Calculated properties

compound  symmetry  functional  result
Y<sub>2</sub>LaSr<sub>3</sub>Te<sub>6</sub>  C2/m  r2SCAN+rVV10  plasma energy 3.59 eV; Fermi velocity v<sub>F</sub> (rms) 6.04 ×10⁵ m/s; ρ<sub>0λ</sub> product 23.9 ×10⁻¹⁶ Ω m²; lowest plasma frequency ω<sub>p</sub> 2.99 eV; largest principal plasma frequency 3.87 eV; ρλ product along the best axis 20.8 ×10⁻¹⁶ Ω m²
Al<sub>4</sub>Au<sub>2</sub>Sr<sub>3</sub>  C2/m  DFT (r2SCAN)  plasma energy 3.28 eV; Fermi velocity v<sub>F</sub> (rms) 4.75 ×10⁵ m/s; ρ<sub>0λ</sub> product 23.8 ×10⁻¹⁶ Ω m²; lowest plasma frequency ω<sub>p</sub> 2.22 eV; largest principal plasma frequency 4.30 eV; ρλ product along the best axis 14.7 ×10⁻¹⁶ Ω m²
Sn<sub>3</sub>CuPd<sub>4</sub>La<sub>2</sub>  P-4m2  DFT (r2SCAN)  plasma energy 4.04 eV; Fermi velocity v<sub>F</sub> (rms) 4.93 ×10⁵ m/s; ρ<sub>0λ</sub> product 16.1 ×10⁻¹⁶ Ω m²; lowest plasma frequency ω<sub>p</sub> 3.26 eV; largest principal plasma frequency 4.38 eV; ρλ product along the best axis 13.9 ×10⁻¹⁶ Ω m²
Rh<sub>3</sub>Sr<sub>2</sub>Si  R-3m  DFT (r2SCAN)  plasma energy 4.18 eV; Fermi velocity v<sub>F</sub> (rms) 5.17 ×10⁵ m/s; ρ<sub>0λ</sub> product 16.0 ×10⁻¹⁶ Ω m²; lowest plasma frequency ω<sub>p</sub> 3.84 eV; largest principal plasma frequency 4.79 eV; ρλ product along the best axis 12.0 ×10⁻¹⁶ Ω m²
AlPtPd<sub>2</sub>  I4/mcm  DFT (r2SCAN)  plasma energy 4.86 eV; Fermi velocity v<sub>F</sub> (rms) 4.79 ×10⁵ m/s; ρ<sub>0λ</sub> product 10.9 ×10⁻¹⁶ Ω m²; lowest plasma frequency ω<sub>p</sub> 4.80 eV; largest principal plasma frequency 4.89 eV; ρλ product along the best axis 10.8 ×10⁻¹⁶ Ω m²
Ni<sub>6</sub>SbAs  P4/mmm  DFT (r2SCAN)  plasma energy 3.66 eV; Fermi velocity v<sub>F</sub> (rms) 2.65 ×10⁵ m/s; ρ<sub>0λ</sub> product 11.3 ×10⁻¹⁶ Ω m²; lowest plasma frequency ω<sub>p</sub> 3.17 eV; largest principal plasma frequency 3.88 eV; ρλ product along the best axis 10.2 ×10⁻¹⁶ Ω m²
Mg2Au3Al5  Cmc21  DFT (r2SCAN)  plasma energy 4.32 eV; Fermi velocity v<sub>F</sub> (rms) 7.10 ×10⁵ m/s; ρ<sub>0λ</sub> product 20.2 ×10⁻¹⁶ Ω m²; lowest plasma frequency ω<sub>p</sub> 2.74 eV; largest principal plasma frequency 5.70 eV; ρλ product along the best axis 12.5 ×10⁻¹⁶ Ω m²
Bi<sub>6</sub>AuPd<sub>3</sub>Sb<sub>2</sub>  R-3  r2SCAN+rVV10  plasma energy 3.75 eV; Fermi velocity v<sub>F</sub> (rms) 5.87 ×10⁵ m/s; ρ<sub>0λ</sub> product 22.0 ×10⁻¹⁶ Ω m²; lowest plasma frequency ω<sub>p</sub> 3.62 eV; largest principal plasma frequency 3.99 eV; ρλ product along the best axis 20.2 ×10⁻¹⁶ Ω m²
IrW<sub>5</sub>Ta<sub>6</sub>  Immm  DFT (r2SCAN)  plasma energy 5.44 eV; Fermi velocity v<sub>F</sub> (rms) 6.65 ×10⁵ m/s; ρ<sub>0λ</sub> product 11.7 ×10⁻¹⁶ Ω m²; lowest plasma frequency ω<sub>p</sub> 5.15 eV; largest principal plasma frequency 5.71 eV; ρλ product along the best axis 10.9 ×10⁻¹⁶ Ω m²
Fr2RbZnF6  Fm-3m  DFT (r2SCAN)  plasma energy 1.03 eV; Fermi velocity v<sub>F</sub> (rms) 1.05 ×10⁵ m/s; ρ<sub>0λ</sub> product 50.1 ×10⁻¹⁶ Ω m²; spin polarisation of the current -100 %
ε-titanium monoxide  -  r2SCAN+U  plasma energy 1.35 eV; Fermi velocity v<sub>F</sub> (rms) 2.66 ×10⁵ m/s; ρ<sub>0λ</sub> product 79.5 ×10⁻¹⁶ Ω m²; lowest plasma frequency ω<sub>p</sub> 1.28 eV; largest principal plasma frequency 1.39 eV; ρλ product along the best axis 79.5 ×10⁻¹⁶ Ω m²
Ga<sub>4</sub>Rh<sub>5</sub>Ca<sub>2</sub>  Fmmm  DFT (r2SCAN)  plasma energy 2.98 eV; Fermi velocity v<sub>F</sub> (rms) 3.31 ×10⁵ m/s; ρ<sub>0λ</sub> product 20.9 ×10⁻¹⁶ Ω m²; lowest plasma frequency ω<sub>p</sub> 2.09 eV; largest principal plasma frequency 3.99 eV; ρλ product along the best axis 13.2 ×10⁻¹⁶ Ω m²